{"formula": "BiSeS5", "sg": "P1, #1", "xc": "r2SCAN+rVV10", "V/N [Å^3/atom]": 28}
{"formula": "Ni3SiB(31-1) surface", "sg": "C2/m, #12", "case": "no spin", "xc": "r²SCAN", "E_vac − E_F [eV]": 5.0}
{"formula": "YPdGa", "sg": "Pnma, #62", "case": "Va(Y)^{×} center", "xc": "r²SCAN", "change in total cell magnetization due to one vacancy [μB]": 0.00}
{"formula": "stannite Cu2CdSnSe4", "sg": "I-42m", "case": "(001) surface", "xc": "RPBE", "RPBE E_ad(CO) [eV]": -0.36, "RPBE E_ad(COOH) [eV]": 0.73, "RPBE adsorption energy difference (CO minus COOH) [eV]": -1.09}
{"formula": "Sc2TiN3", "sg": "P-3m1", "xc": "r²SCAN", "formation energy [eV per atom]": -2.1}
{"formula": "ordered Mg0.5Cd0.5Te0.75Se0.25(11-1) surface", "sg": "C2, #5", "xc": "HSE06, as a correction to r2SCAN+rVV10", "ionisation energy calculated with HSE06 [eV]": 6.14, "electron affinity χ calculated with HSE06 [eV]": 3.81}
{"formula": "PbBi2Se4", "sg": "R-3m, #166", "case": "scheme: MBD-FI, parts: layers", "xc": "HSE06+MBD-FI (on r2SCAN+rVV10's structures)", "HSE06 exfoliation energy per unit area with many-body dispersion (MBD-FI) [meV Å⁻²]": 11.8}
{"formula": "K3ScSb2(010) surface", "sg": "Ibam, #72", "xc": "r2SCAN+rVV10", "surface energy [J/m^2]": 0.2}
{"formula": "ThBi", "sg": "Pm-3m", "xc": "r2SCAN+rVV10", "K_0 [GPa]": 76}
{"formula": "tellurium pentoxide (Te2O5)", "sg": "P21, #4", "xc": "HSE", "calculated smallest direct gap [eV]": 3.37}
{"formula": "Nd3SbO7", "sg": "Cmcm, #63", "xc": "r²SCAN", "formation energy [eV per atom]": -3.1}
{"formula": "Zr3S(130) surface", "sg": "P42/n, #86", "xc": "r2SCAN+rVV10", "E_vac − E_F [eV]": 3.3}
{"formula": "FeTaNb2Se10", "sg": "Pm, #6", "xc": "r2SCAN+rVV10", "remark": "the magnetic order is undecided", "maximum atomic magnetic moment μ_max [μB]": 2.73, "saturation magnetisation μ_0M_s [T]": 0.09, "Fermi-level spin polarization magnitude [%]": 35, "magnetic energy difference ΔE = E_other − E_FM (lowest-energy other order) [meV per magnetic atom]": 1}
{"formula": "Pb4ZnTiNb2O12", "sg": "Pm", "xc": "r²SCAN", "mass density [g/cm³]": 8.09, "ΔE vs. competing phases [meV atom⁻¹]": 32, "atomisation energy per atom [eV per atom]": 5.41}
{"formula": "Mn3Co4Ga", "sg": "I4/mmm, #139", "xc": "r²SCAN", "maximum atomic magnetic moment μ_max [μB]": 3.12, "saturation magnetisation μ_0M_s [T]": 1.55, "Fermi-level spin polarization magnitude [%]": 72}
{"formula": "L21 Pd2TiSn", "xc": "r²SCAN", "net spin moment [Bohr magnetons per atom]": 0.0}
{"formula": "Y2Si", "sg": "Cmcm, #63", "xc": "r²SCAN", "formation energy [eV per atom]": -0.6}
{"formula": "ilmenite-type zinc metagermanate", "xc": "a fit to the RPA's screening (on r2SCAN's bands)", "inverse range of the dielectric screening [Å⁻¹]": 1.50}
{"formula": "BaY2ZnO5", "sg": "Pnma", "case": "(011) surface", "xc": "r2SCAN+rVV10", "remark": "about 0.4 eV more on a face of like energy", "semilocal EA [eV]": 1.01, "semilocal IP [eV]": 4.63}
{"formula": "HgCd2O3", "sg": "R-3m, #166", "xc": "G0W0 with spin-orbit coupling", "calculated electronic band gap [eV]": 1.3}
{"formula": "ZnAlSbTe", "sg": "R3m, #160", "xc": "HSE06+D3", "net spin moment [Bohr magnetons per atom]": 0.0}
{"formula": "CuInW2O8", "sg": "C2/c, #15", "xc": "HSE", "calculated smallest direct gap [eV]": 1.75}
{"formula": "HfZr2", "sg": "P6/mmm", "case": "(10-12) surface", "xc": "r²SCAN", "E_vac − E_F [eV]": 3.6}
{"formula": "Cu3In3O8(40-1) surface", "sg": "C2/m, #12", "xc": "r²SCAN", "surface energy [J/m^2]": 1.0}